Calculated properties

amorphous Al2O3 with 7.2 OH per nm², surface Al atom (bonded to 4 O, and to O of the adsorbate; 1.8 Å below the adsorbate-free surface's top heavy atom) beside intact adsorbed BuPO3H2, coverage 0.45 per nm² by PBEsol ΔSCF on r2SCAN+rVV10 geometries (remark: its lab check passed, but had no case like this; one small patch, and a learned potential made the glass; the surface is metastable, as it has a lower form) => Al 2p3/2 core-level shift with respect to the substrate line 0.63 eV
a-Ta2O5 functionalized with OH at 4.7 groups/nm², Al atom (in CH3Al; bonded to C, and to 3 O of the surface) of the adsorbed product of the step O-H* + O-AlMe2* → (O)2AlMe* + CH4 (earlier: AlMe3 monomer binds at O-H and loses Me as CH4), θ = 0.79 nm⁻² by PBEsol ΔSCF on r2SCAN+rVV10 geometries (remark: not checked against measurements; one small patch, and a learned potential made the glass; the surface is metastable, as it has a lower form; the product may have lower forms) => Al 2p3/2 binding energy shift relative to Al bonded to 3 C in gas-phase trimethylaluminum -0.99 eV